Calculated properties

Crystal & Space group & System & Method & Remark & Relative energy (above r2SCAN's most stable site, which has O next to 6 Ta and 2 N; without zero-point energy) [eV] \\
\hline
tantalum heminitride & P$\bar{3}$1m & $\mathrm{O_{i}}$, alternative low-energy configuration, O coordinated to 4 Ta and 3 N, 1.64 Å from the closest Ta site of the defect-free lattice & RPBE on rescaled r²SCAN geometries & not checked against measurements & 0.00 \\